Within PBEsol on HSE06 geometries, an O vacancy (charge 0; 1.7 Å into the amorphous ZrO2 from the interface; nearest its centre are Al at 1.6 Å, Zr at 2.2 Å and Zr at 2.2 Å) in a stack of amorphous ZrO$_{2}$ on an amorphous Al$_{2}$O$_{3}$ substrate (remark: atoms' shifts narrowly missed their lab check; one small model of the interface) is found to have a defect-induced initial-state ΔE$_{B}$(Al 2p) for one atom at a distance of 1.6 Å from the defect center of -0.42 eV, a defect-induced Zr 3d core-level binding energy shift (initial-state approximation, single atom at 2.2 Å from the defect centre, lower-valued of 2 groups there) of -0.10 eV, an initial-state Zr 3d core-level shift (CLS) in binding energy due to the defect for a single atom at 2.2 Å from its centre (higher in value of 2 inequivalent sites there) of -0.04 eV, a defect-induced initial-state ΔE$_{B}$(O 1s) for one atom at a distance of 2.4 Å from the defect center of 0.10 eV, a defect-induced initial-state ΔE$_{B}$(O 1s) for one atom at a distance of 2.7 Å from the defect center of 0.11 eV and an initial-state contribution to the defect-induced O 1s binding-energy shift ΔE$_{B}$, averaged over 2 atoms at a distance of 2.8 Å from the defect center of 0.11 eV.
Within PBEsol on HSE06 geometries, C on O's site with added H (charge -1; 1.6 Å into the amorphous InGaZn4O7 from the interface; nearest its centre are C at 0.5 Å, H at 0.5 Å and Zn at 2.0 Å) in a stack of amorphous Al$_{2}$O$_{3}$ on an amorphous InGaZn$_{4}$O$_{7}$ substrate (remark: atoms' shifts narrowly missed their lab check; one small model of the interface; a lower structure may be missing) is found to have a defect-induced initial-state ΔE$_{B}$(Al 2p) for one atom at a distance of 2.9 Å from the defect center of -0.18 eV, a defect-induced initial-state ΔE$_{B}$(O 1s) for one atom at a distance of 3.0 Å from the defect center of -0.19 eV, a defect-induced initial-state ΔE$_{B}$(Zn 2p) for one atom at a distance of 3.2 Å from the defect center of -0.11 eV, a defect-induced initial-state ΔE$_{B}$(O 1s) for one atom at a distance of 3.2 Å from the defect center of -0.37 eV, a defect-induced O 1s core-level binding energy shift (initial-state approximation, single atom at 3.3 Å from the defect centre, lower-valued of 2 groups there) of -0.44 eV and an average initial-state O 1s BE shift due to the defect for the 2 atoms in the higher-valued of 2 groups 3.3 Å from its center of -0.35 eV.
A Si dangling bond (backed by three N) (charge 0; spin moment 1 μB; 1.0 Å into the amorphous Si3N4 from the interface at the N face (000-1) of Al0.25Ga0.75N; nearest its centre are Si at 0.0 Å, N at 1.8 Å and N at 1.8 Å) in a stack of Si$_{3}$N$_{4}$/Al$_{0.25}$Ga$_{0.75}$N (polar faces) was studied in PBEsol on HSE06 geometries (remark: atoms' shifts narrowly missed their lab check; one small model of the interface), where its defect-induced initial-state ΔE$_{B}$(Al 2p) for one atom at a distance of 3.1 Å from the defect center equals -0.01 eV, its defect-induced initial-state ΔE$_{B}$(Ga 2p) for one atom at a distance of 3.1 Å from the defect center equals 0.00 eV, its defect-induced initial-state ΔE$_{B}$(Si 2p) for one atom at a distance of 3.2 Å from the defect center equals -0.02 eV, its defect-induced initial-state ΔE$_{B}$(Si 2p) for one atom at a distance of 3.3 Å from the defect center equals -0.02 eV, its defect-induced initial-state ΔE$_{B}$(N 1s) for one atom at a distance of 3.5 Å from the defect center equals 0.01 eV and its initial-state contribution to the defect-induced N 1s binding-energy shift ΔE$_{B}$, averaged over 2 atoms at a distance of 3.6 Å from the defect center equals 0.01 eV.
Within PBEsol on HSE06 geometries, an O vacancy with added NH (charge 0; 1.2 Å into the amorphous InGaZnO4 from the interface; nearest its centre are H at 0.5 Å, N at 0.5 Å and Al at 2.0 Å) in a stack of amorphous Al$_{2}$O$_{3}$ on an amorphous InGaZnO$_{4}$ substrate (remark: atoms' shifts narrowly missed their lab check; one small model of the interface) is found to have a defect-induced initial-state ΔE$_{B}$(Al 2p) for one atom at a distance of 2.0 Å from the defect center of -0.12 eV, a defect-induced initial-state ΔE$_{B}$(Ga 2p) for one atom at a distance of 2.1 Å from the defect center of -0.02 eV, a defect-induced initial-state ΔE$_{B}$(In 3d) for one atom at a distance of 2.3 Å from the defect center of -0.06 eV, a defect-induced initial-state ΔE$_{B}$(O 1s) for one atom at a distance of 2.5 Å from the defect center of -0.08 eV, a defect-induced initial-state ΔE$_{B}$(O 1s) for one atom at a distance of 2.6 Å from the defect center of -0.10 eV and a defect-induced O 1s core-level binding energy shift (initial-state approximation, single atom at 2.9 Å from the defect centre, lower-valued of 2 groups there) of -0.12 eV.
Within PBEsol on HSE06 geometries, an O vacancy with added F (charge -1; 1.1 Å into the amorphous Al2O3 from the interface; nearest its centre are F at 0.0 Å, Al at 1.7 Å and Al at 1.8 Å) in a stack of amorphous Al$_{2}$O$_{3}$ on an amorphous SiO$_{2}$ substrate (remark: atoms' shifts narrowly missed their lab check; one small model of the interface; atoms move off their sites) is found to have a defect-induced initial-state ΔE$_{B}$(Al 2p) for one atom at a distance of 1.7 Å from the defect center of -0.25 eV, a defect-induced initial-state ΔE$_{B}$(Al 2p) for one atom at a distance of 1.8 Å from the defect center of -0.58 eV, a defect-induced initial-state ΔE$_{B}$(O 1s) for one atom at a distance of 2.3 Å from the defect center of -0.81 eV, a defect-induced O 1s core-level binding energy shift (initial-state approximation, single atom at 2.4 Å from the defect centre, lower-valued of 2 groups there) of -0.87 eV, an initial-state O 1s core-level shift (CLS) in binding energy due to the defect for a single atom at 2.4 Å from its centre (higher in value of 2 inequivalent sites there) of -0.72 eV and a defect-induced initial-state ΔE$_{B}$(Si 2p) for one atom at a distance of 2.5 Å from the defect center of -0.53 eV.
An O vacancy (charge 0; 5.8 Å into the amorphous Al2O3 from the interface; nearest its centre are Al at 1.4 Å, Al at 1.7 Å and O at 2.6 Å) in a stack of Al$_{2}$O$_{3}$ on the cation-terminated In$_{0.5}$Ga$_{0.5}$As(001) surface was studied in PBEsol on HSE06 geometries (remark: atoms' shifts narrowly missed their lab check; one small model of the interface; the alloy is an ordered stand-in), where its defect-induced initial-state ΔE$_{B}$(Al 2p) for one atom at a distance of 1.4 Å from the defect center equals 0.02 eV, its defect-induced initial-state ΔE$_{B}$(Al 2p) for one atom at a distance of 1.7 Å from the defect center equals -0.20 eV, its defect-induced O 1s core-level binding energy shift (initial-state approximation, single atom at 2.6 Å from the defect centre, lower-valued of 2 groups there) equals 0.10 eV, its initial-state O 1s core-level shift (CLS) in binding energy due to the defect for a single atom at 2.6 Å from its centre (higher in value of 2 inequivalent sites there) equals 0.42 eV, its defect-induced initial-state ΔE$_{B}$(Al 2p) for one atom at a distance of 2.6 Å from the defect center equals 0.18 eV and its defect-induced initial-state ΔE$_{B}$(O 1s) for one atom at a distance of 2.7 Å from the defect center equals 0.16 eV.
Within PBEsol on r2SCAN geometries, interstitial O (3.5 Å into the amorphous Al2O3 from the electrode's outer plane; nearest its centre are O at 0.0 Å, Al at 1.7 Å and Al at 1.8 Å) in a stack of amorphous Al$_{2}$O$_{3}$ film with Mo(110) top and bottom electrodes and 6.2 × 10¹⁴ cm⁻² of extra oxygen (remark: atoms' shifts narrowly missed their lab check; one small model of the interface; the stack has a lower, rebuilt form; includes a wider rearrangement of the stack) is found to have a defect-induced initial-state ΔE$_{B}$(Al 2p) for one atom at a distance of 1.7 Å from the defect center of -0.25 eV, a defect-induced initial-state ΔE$_{B}$(Al 2p) for one atom at a distance of 1.8 Å from the defect center of -0.35 eV, a defect-induced initial-state ΔE$_{B}$(Al 2p) for one atom at a distance of 1.9 Å from the defect center of -0.36 eV, an initial-state ΔBE(O 1s) due to the defect (single atom, 3rd highest ΔBE of 3 site types 2.6 Å from defect center) of -0.43 eV, a defect-induced O 1s core-level binding energy shift (initial-state approximation, single atom at 2.6 Å from the defect centre, 2nd highest in value of 3 groups there) of 0.04 eV and an initial-state O 1s core-electron binding energy shift (ΔCEBE) induced by the defect on one atom lying 2.6 Å from its centre, the highest in value of 3 classes at that radius of 0.35 eV.
An O vacancy (charge +2; 3.9 Å into the amorphous Al2O3 from the interface at the N face (000-1) of Al0.25Ga0.75N; nearest its centre are O at 1.1 Å, Al at 1.9 Å and O at 2.0 Å) in a stack of Al$_{2}$O$_{3}$-covered Al$_{0.25}$Ga$_{0.75}$N(0001) was studied in PBEsol on HSE06 geometries (remark: atoms' shifts narrowly missed their lab check; one small model of the interface; the glass has partly ordered; includes a wider rearrangement of the stack; atoms move off their sites), where its defect-induced initial-state ΔE$_{B}$(Al 2p) for one atom at a distance of 3.1 Å from the defect center equals 0.13 eV, its defect-induced O 1s core-level binding energy shift (initial-state approximation, single atom at 3.2 Å from the defect centre, lower-valued of 2 groups there) equals 0.34 eV, its initial-state O 1s core-level shift (CLS) in binding energy due to the defect for a single atom at 3.2 Å from its centre (higher in value of 2 inequivalent sites there) equals 2.14 eV, its defect-induced initial-state ΔE$_{B}$(O 1s) for one atom at a distance of 3.4 Å from the defect center equals 0.83 eV and its defect-induced initial-state ΔE$_{B}$(O 1s) for one atom at a distance of 3.5 Å from the defect center equals 0.49 eV.